VMnAs (space group Amm2) by r2SCAN meta-GGA => formation energy -0.39 eV/atom
Cu2RhY (space group I4/mmm) by r2SCAN meta-GGA => formation energy -0.34 eV/atom
TlYSe2O8 (space group C2/m) by r2SCAN meta-GGA => formation energy -1.49 eV/atom
Hf3ScTe8 (space group R-3m) by r²SCAN+rVV10 => formation energy -1.01 eV/atom
TmNdK2S4 (space group P2/m) by r²SCAN+rVV10 => formation energy -2.17 eV/atom
CrAg2Br6 (space group P-1) by r²SCAN+U+rVV10 => formation energy -0.62 eV/atom
Rb6I5Br (space group C2/m) by r²SCAN+rVV10 => formation energy -1.75 eV/atom
Ba3In2Sb4 (space group C2/m) by r²SCAN+rVV10 => formation energy -0.91 eV/atom
AlAuPt2 (space group P4/mmm) by r2SCAN meta-GGA => formation energy -0.58 eV/atom
Pt2PuCeAs2 (space group P-3m1) by r2SCAN meta-GGA => formation energy -1.31 eV/atom
GaAu3Ba2Sb4 (space group P-4m2) by r²SCAN+rVV10 => formation energy -0.64 eV/atom
Th3PN3 (space group R-3) by r2SCAN meta-GGA => formation energy -1.82 eV/atom
Li2PoS3 (space group P2_1/c) by r2SCAN meta-GGA => formation energy -0.80 eV/atom
Ba3EuNb2O9 (space group P-3m1) by r2SCAN meta-GGA => formation energy -3.19 eV/atom
Ti3CO2 (space group Fddd) by r2SCAN meta-GGA => formation energy -2.19 eV/atom
YCu2Zn2 (space group P4/nmm) by r2SCAN meta-GGA => formation energy -0.26 eV/atom
Pt7Ni5 (space group Pm) by r2SCAN meta-GGA => formation energy -0.08 eV/atom
UAgCsTe3 (space group Cmcm) by r²SCAN+rVV10 => formation energy -0.98 eV/atom
InSr3Ba6 (space group P2_1/m) by r2SCAN meta-GGA => formation energy -0.11 eV/atom
RuMgLa4 (space group F-43m) by r2SCAN meta-GGA => formation energy -0.24 eV/atom
TaZr2ScC4 (space group P2/m) by r2SCAN meta-GGA => formation energy -0.89 eV/atom
PdMoTi3 (space group Cmcm) by r2SCAN meta-GGA => formation energy -0.32 eV/atom
TaFeRu2 (space group P4/mmm) by r2SCAN meta-GGA => formation energy -0.29 eV/atom
CsBaCO3F (space group P-6m2) by r2SCAN meta-GGA => formation energy -2.58 eV/atom